Simulation summary

At the G0W0@ωB97X-D3(BJ)//ωB97X-D3(BJ) level, gaseous WCp (name: (cyclopentadienyl)tungsten) (remark: not checked against measurements; a ground state's spin is unsure; a structure keeps a stray imaginary mode) shows a binding energy of occupied level 1 (counted from the highest, with levels of like energy grouped) of 6.1 eV, a binding energy of occupied level 2 (counted from the highest, with levels of like energy grouped) of 6.4 eV, a binding energy of occupied level 3 (counted from the highest, with levels of like energy grouped) of 7.1 eV, a binding energy of occupied level 4 (counted from the highest, with levels of like energy grouped) of 7.2 eV, a binding energy of occupied level 5 (counted from the highest, with levels of like energy grouped) of 7.6 eV and a binding energy of occupied level 6 (counted from the highest, with levels of like energy grouped) of 9.8 eV.